Computed values

Crystal & Symmetry & Case & Functional & Remark & Result \\
\hline
gas-phase abstraction Ru(Me-amd)2(CO)2 + CH3 → Ru(CH3NC(CH2)NCH3)(Me-amd)(CO)2 + CH4 & - & Me-amd: N,N'-dimethylacetamidinate & transition-state theory with Eckart tunneling on ωB97M-V//ωB97X-D3(BJ) & not checked against measurements & log10 of the reaction efficiency k/k$_{coll}$ at 100 °C in the high-pressure limit -9.2; log10 of the reaction efficiency k/k$_{coll}$ at 200 °C in the high-pressure limit -8.3; log10 of the reaction efficiency k/k$_{coll}$ at 300 °C in the high-pressure limit -7.6; log10 of the reaction efficiency k/k$_{coll}$ at 400 °C in the high-pressure limit -7.1 \\
Ge(100)-(2×1) with 0.5 ML SH and 0.5 ML H, one of each per dimer, every SH on the same side of the dimer row & - & reaction S-H* + TiCl4 → S-TiCl3* + HCl (first ligand exchange), cell cross-section 1.28 nm² parallel to the surface & transition-state theory on HSE06-D3(BJ)//r2SCAN+rVV10 with a ωB97M-V cluster correction & r2SCAN+rVV10 missed its lab check on barriers & log10 of the reaction rate per free site in s⁻¹ from the gas at 1 Torr and 100 °C -4.6; log10 of the reaction rate per free site in s⁻¹ from the gas at 1 Torr and 200 °C -3.5; log10 of the reaction rate per free site in s⁻¹ from the gas at 1 Torr and 300 °C -2.8; log10 of the reaction rate per free site in s⁻¹ from the gas at 1 Torr and 400 °C -2.2; log₁₀ of the first-order rate constant for reaction from the adsorbed state, in s⁻¹, at 100 °C 0.6; log₁₀ of the first-order rate constant for reaction from the adsorbed state, in s⁻¹, at 200 °C 3.2 \\
β-Si3N4(0001) with 6.0 NH2 and 6.0 NH per nm² & - & band of the Si-N stretch of NH2 bonded to Si (mixed with the motion of the slab's own bonds; 5 modes per cell) at the reacting site before the step N-H* + Hf(NMe2)4 → N-Hf(NMe2)3* + HNMe2, 1.5 nm² cell & PBEsol & - & avg. bond length (stretching bonds) 1.732 Å \\
HfO$_{4}$Si & #141 & complex formed by a P-on-Si substitution and a vacant O site, charge -3, C1 symmetry, atom: the defect's P, with 1 O and 1 Hf as neighbours & r2SCAN & - & on-site IFC along the stiffest principal axis (rest of the lattice fixed) 32.1 eV/Å²; intermediate principal value of the onsite force-constant tensor Φ$_{ii}$ (all other atoms clamped) 14.3 eV/Å²; on-site IFC (softest axis, other atoms fixed) 5.67 eV/Å² \\